First-principles data

DFT-LDA gives nitrogen on the oxygen site in Sc6Al2O in Fm-3m, no. 225 (site fraction 1/4) a density of states within about 0.4 eV of the Fermi level of 0.938 states/eV per atom.

r²SCAN gives a neutral carbon-on-silicon antisite defect (site 6 of 10) in ordered Ge0.5Si6.5C in Cm, no. 8 (supercell size: 32 atoms) a density of states within about 0.4 eV of the Fermi level of 0.085 states/eV per atom.

r²SCAN gives germanium on the arsenic site (site 3 of 3) in Sc6PAs5 in C2/m, no. 12 (site fraction 1/20) a density of states within about 0.4 eV of the Fermi level of 0.144 states/eV per atom.

r²SCAN+rVV10 gives Ba6PdN in C2/m a density of states within about 0.4 eV of the Fermi level of 0.956 states/eV per atom.

r²SCAN+rVV10 gives manganese on the indium site in blue gold (AuIn2) (site fraction 1/16) a density of states within about 0.4 eV of the Fermi level of 0.312 states/eV per atom, a spin polarisation near the Fermi level of -2.69 %, a net spin moment of the cell of 4.463 μB and a largest spin moment on one atom of 4.456 μB.

r²SCAN gives Mg substituting for Co (12-fold site) in Co4N in Pm-3m (12.5% Mg) a density of states within about 0.4 eV of the Fermi level of 0.612 states/eV per atom, a spin polarisation near the Fermi level of -66.16 %, a net spin moment of the cell of 10.56 μB and a largest spin moment on one atom of 2.099 μB.

OFR2 gives Sr3RuSb2O6 in P-3m1, no. 164 a density of states within about 0.4 eV of the Fermi level of 0.336 states/eV per atom.

HISS predicts that Pd12Se15Cl in Pm, no. 6 has a density of states within about 0.4 eV of the Fermi level of 0.338 states/eV per atom.

HSE predicts that copper on the nickel site in HfNi2Si2 in I4/mmm, no. 139 (10% Cu doping) has a density of states within about 0.4 eV of the Fermi level of 0.330 states/eV per atom.

DFT-LDA predicts that a neutral Te vacancy (next to 1 Hf and 2 Nb) in a sheet of Hf2NbTe6 (27-atom cell) has a density of states within about 0.4 eV of the Fermi level of 0.453 states/eV per atom.

HSE12s gives a neutral Ru vacancy (5-fold site) in LaRu2Sb2 in P4/nmm (30-atom cell) a density of states within about 0.4 eV of the Fermi level of 0.454 states/eV per atom.

HSE12s predicts that a neutral Se vacancy (next to 3 In and 1 Sn) in MgSnIn4Se8 in R3m (28-atom cell) (remark: doubtful: the average over energy may be far from the value at the Fermi level itself, and can even change the other way) has a density of states within about 0.4 eV of the Fermi level of 0.053 states/eV per atom.

HISS gives a neutral magnesium vacancy defect in MgScCo4B4 in P4/mmm, no. 123 (supercell size: 40 atoms) a density of states within about 0.4 eV of the Fermi level of 0.216 states/eV per atom.

HSE gives ScAg3Zn8 in P3m1, no. 156 a density of states within about 0.4 eV of the Fermi level of 0.292 states/eV per atom.

r²SCAN+D3(BJ) gives Hf4TaSe5Te5 in P3m1, no. 156 (remark: doubtful: the cell's symmetry or starting geometry may have kept it from a lower structure) a density of states within about 0.4 eV of the Fermi level of 0.276 states/eV per atom.

r²SCAN+rVV10 gives Pd5In in R32, no. 155 a density of states within about 0.4 eV of the Fermi level of 0.898 states/eV per atom.

r²SCAN+rVV10 predicts that a neutral gold-on-lithium antisite defect (next to 4 Ge and 4 Li) in Li2AuGe in F-43m, no. 216 (supercell size: 32 atoms) has a density of states within about 0.4 eV of the Fermi level of 0.225 states/eV per atom.

r²SCAN+D3(BJ) gives a neutral N vacancy in Zr4C2NO in R-3m (32-atom cell) a density of states within about 0.4 eV of the Fermi level of 0.276 states/eV per atom.

r²SCAN gives In substituting for Al in V6AlSn in Pm-3 (1 in 4) a density of states within about 0.4 eV of the Fermi level of 1.277 states/eV per atom.

HSE predicts that zirconium on the niobium site (site 1 of 2) in NbIr in Pmma, no. 51 (site fraction 1/12) has a density of states within about 0.4 eV of the Fermi level of 0.685 states/eV per atom.

HISS predicts that a neutral native tantalum interstitial in Zr2TaSe5Te in P1, no. 1 (supercell size: 36 atoms) has a density of states within about 0.4 eV of the Fermi level of 0.298 states/eV per atom.

r²SCAN gives a neutral silicon vacancy defect in YAuSi in P6_3/mmc, no. 194 (supercell size: 24 atoms) a density of states within about 0.4 eV of the Fermi level of 0.435 states/eV per atom.

DFT-LDA gives a neutral arsenic vacancy defect (site 2 of 2) in In5N2As2Sb in Cm, no. 8 (supercell size: 30 atoms) a density of states within about 0.4 eV of the Fermi level of 0.156 states/eV per atom.

DFT-LDA gives LaYSc2Pt4 in P4/mmm, no. 123 a density of states within about 0.4 eV of the Fermi level of 0.691 states/eV per atom.

HSE predicts that YSc2Pd4Zn in R-3m, no. 166 has a density of states within about 0.4 eV of the Fermi level of 0.498 states/eV per atom.

SOGGA predicts that Ti4RuIr7Al4 in C2/m (close pair) has a density of states within about 0.4 eV of the Fermi level of 0.310 states/eV per atom.

HSE gives BaSrGe3 in C2/c, no. 15 a density of states within about 0.4 eV of the Fermi level of 0.408 states/eV per atom.

r²SCAN predicts that Ti4Co3Pd in R-3m has a density of states within about 0.4 eV of the Fermi level of 0.839 states/eV per atom, a spin polarisation near the Fermi level of 11.64 % and a largest spin moment on one atom of 1.519 μB.

GGA-PBEsol gives a neutral interstitial hydrogen atom in Ti6Ga2C in P-62m, no. 189 (supercell size: 27 atoms) a density of states within about 0.4 eV of the Fermi level of 0.819 states/eV per atom.

r²SCAN+SOC gives zirconium on the titanium site (3-fold site) in Ti3ZnC2 in P6_3/mmc, no. 194 (site fraction 1/24) a density of states within about 0.4 eV of the Fermi level of 0.441 states/eV per atom.

HSE predicts that ScHfCu in I4mm, no. 107 has a density of states within about 0.4 eV of the Fermi level of 0.884 states/eV per atom.

DFT-LDA gives a neutral Pt vacancy in MgPtAl in Pnma (24-atom cell) a density of states within about 0.4 eV of the Fermi level of 0.350 states/eV per atom.